DFT results

(11-20)-oriented InGaN<sub>2</sub> surface (No. 160), 5.1 Å thick by HSE06@PBE → E<sub>vac</sub> − E<sub>VBM</sub> 6.0 eV
K<sub>2</sub>NaLiAu<sub>4</sub>S<sub>4</sub> (No. 44) by DFT (PBE) → relative permittivity ε<sub>r</sub> (electronic contribution, averaged over directions) 4.664, static refractive index n(0) averaged over directions 2.160
(10-10)-oriented PtTe<sub>2</sub> surface (No. 164), 3.5 Å thick by DFT (PBE) → E<sub>vac</sub> − E<sub>VBM</sub> 4.8 eV
Zn<sub>3</sub>Cd<sub>2</sub>HgS<sub>6</sub> (No. 6) by DFT (PBEsol) → average distance between Cd and its 4 nearest neighbours 2.512 Å, average distance between Zn and its 4 nearest neighbours 2.339 Å
trigonal Se, Sb substitutional, on 1 of 27 sublattice sites by r2SCAN+D3(BJ) → energy of substitution 0.2 eV
AlBP2 (C2/m), (100) surface, 17.6 Å film by DFT (PBEsol) → calculated energy band gap 0.0 eV
(010)-oriented Ta<sub>2</sub>O<sub>5</sub> surface (No. 59), 13.0 Å thick by AM05 (remark: doubtful: it includes the strain energy of another functional's geometry) → E<sub>surf</sub> 0.7 J m-2
TaRhTe4, sheet by DFT (PBE) → WF 4.5 eV
ReMo₂WS₈ (Pmm2) by r2SCAN+D3(BJ) → length of lattice vector a 3.164 Å, b 12.31 Å, c 5.500 Å
RhNiAl<sub>2</sub> (No. 123) by DFT (PBEsol) → DOS near E<sub>F</sub> (about ±0.2 eV) 0.441 states/eV per atom, Fermi-surface average of v<sub>F</sub> 4.483 10⁵ m/s
TiInO<sub>3</sub> (No. 161) by DFT (PBE) → volume per atom 12 Å^3/atom
Pt2Ni3 (C2/m) by vdW-DF-cx → magnetic moment per atom 0.6 μB/atom
Ti<sub>4</sub>NiPt<sub>3</sub>Si<sub>4</sub> (No. 215) by PET-OMat-S (machine-learned potential) → speed of sound (shear waves, polycrystal) 3.078 km/s, Debye temperature Θ<sub>D</sub> from the average sound velocity 402.4 K
(11-20)-oriented AgCuAl<sub>3</sub> surface (No. 156), 8.4 Å thick by DFT (PBE) → calculated energy band gap 0.0 eV
(110)-oriented YScInN<sub>3</sub> surface (No. 107), 9.4 Å thick by DFT (r2SCAN) → E<sub>vac</sub> − E<sub>VBM</sub> 3.8 eV
Hf<sub>2</sub>Ti<sub>2</sub>C<sub>3</sub>N (No. 166), P replacing C (next to 6 Hf), x_P = 16.7% by DFT (PBEsol) → DOS near E<sub>F</sub> (about ±0.4 eV) 0.281 states/eV per atom
(010)-oriented SiO<sub>2</sub> surface (No. 9), 4.4 Å thick by DFT (r2SCAN) → conduction band minimum below the vacuum level 2.4 eV; vs measured: SiO2 (amorphous): electron affinity = 0.9 eV (298 K)
Ti<sub>3</sub>CN<sub>2</sub> (No. 164), Sn replacing Ti (next to 3 C and 3 N), on 1 of 12 sublattice sites by TPSS → DOS near E<sub>F</sub> (about ±0.4 eV) 0.360 states/eV per atom
Bi2Sb2SeTe5 (Cm) by DFT (PBEsol) → length of lattice vector a 20.19 Å, b 4.278 Å, c 7.427 Å, density 7.184 g/cm³, average nearest-neighbor distance ⟨d<sub>NN</sub>⟩ 2.989 Å, β angle of the conventional unit cell 96.66 deg
CrSe (P63/mmc), (11-20) surface, 3.7 Å film by DFT (PBE) (remark: not the ground state) → DOS near E<sub>F</sub> (about ±0.4 eV) 0.830 states/eV per atom, spin polarization P close to the Fermi level 37.62 %, max. atomic spin moment m<sub>s</sub> 3.529 μ_B
(11-20)-oriented CoFe surface (No. 166), 5.0 Å thick by DFT (PBEsol) → max. atomic spin moment m<sub>s</sub> 2.883 μ_B
Ba2Ni5Ge4 (C2/m), (100) surface, 16.2 Å film by WC → WF 2.5 eV
(10-10)-oriented HfTa<sub>2</sub>C<sub>3</sub> surface (No. 164), 11.0 Å thick by WC → DOS near E<sub>F</sub> (about ±0.2 eV) 0.278 states/eV per atom
Al<sub>2</sub>PAs (No. 160), neutral P vacancy, 28-site supercell, all Δμ = 0 relative to the elemental phases by PBE+D3 (remark: doubtful: it includes the strain energy of another functional's geometry) → E<sub>form</sub> 4.3 eV
GaAlN2 (Pm), C substituting for N (site 6 of 6), 1 in 12 by DFT (PBEsol) → energy of substitution 3.8 eV
PbGeO<sub>2</sub> (No. 7), 2D form, 1L by HSE06@PBE → calculated energy band gap 3.3 eV
zabuyelite (Li2CO3) (C2/c), (001) surface, 11.5 Å film by HSE06@PBE → E<sub>vac</sub> − E<sub>VBM</sub> 7.5 eV
WMoTe<sub>4</sub> (No. 6), 2D form, 1L by DFT (PBE) → WF 4.4 eV
cubic vacancy-ordered double perovskite Rb<sub>2</sub>SnI<sub>6</sub> by PET-MAD-S 1.6 (machine-learned potential) → highest Γ-point phonon frequency of the simulation cell 159.6 cm⁻¹
LiZnP (F-43m) by BLYP → bulk modulus 55 GPa
CrGaO<sub>3</sub> (No. 161) by LDA+U → calculated largest spacing between adjacent energy levels near the Fermi level 3.380 eV, calculated HOMO-LUMO gap 3.380 eV
(111)-oriented AuCu3-type ScIn<sub>3</sub> surface, 12.9 Å thick by DFT (PBE) (remark: doubtful: it includes the strain energy of another functional's geometry) → E<sub>surf</sub> 0.5 J m-2